First-principles data

Formula; System; Functional; Remark; ¹⁷O quadrupolar coupling constant C_Q [MHz]
InGaZnO4 (amorphous, low density, 5.53 g/cm³); "O atom (bonded to 1 Ga and 2 Zn; 3.09 Å from the defect) at interstitial H (charge -1; as H on metal; nearest metals Ga at 1.7 Å, Zn at 1.8 Å, Zn at 2.1 Å, Zn at 3.3 Å and Ga at 3.7 Å)"; HSE06 on r²SCAN geometries; "such values missed their lab check; a learned potential made the glass; usually not the lowest form at this charge; includes a lasting rearrangement of the glass"; 4.95